Calculated properties

DFT-HSE06 run on w-aluminium nitride, C-C pair (C_N–C_N), charge +1, spin 1/2, about Cs symmetry, nucleus: Al with 3 N at 1.87 to 1.90 Å and 1 C at 2.04 Å, 2.04 Å from the atom with the most spin, mean of 2 alike (remark: this charge is never the stable one; the isotropic part lacks core polarization) finished: smallest-magnitude principal value of the ²⁷Al hyperfine tensor = 56.9 MHz, intermediate-magnitude principal component of A(²⁷Al) = 57.8 MHz, ²⁷Al principal hyperfine constant Aii (largest in magnitude) = 87.6 MHz
DFT-HSE06 run on sapphire (aluminum(III) oxide), Ca-Hf pair (Ca_Al–Hf_Al), charge +1, spin 1/2, about C1 symmetry, nucleus: Al with 6 O at 1.79 to 2.18 Å, 2.18 Å from the atom with the most spin (remark: the isotropic part lacks core polarization) finished: smallest-magnitude principal value of the ²⁷Al hyperfine tensor = -21.9 MHz, intermediate-magnitude principal component of A(²⁷Al) = -23.2 MHz, ²⁷Al principal hyperfine constant Aii (largest in magnitude) = -23.7 MHz